Computed values

Vacancy-mediated migration of Ga in Os (P6_3/mmc) (occupying the Os lattice site, associated with a missing Os atom) was studied in r2SCAN meta-GGA (remark: this method missed its lab check on differences between solutes), where its intrinsic diffusion activation energy (equilibrium vacancies) equals 5.79 eV and its activation energy for diffusion with a frozen-in vacancy concentration equals 2.52 eV.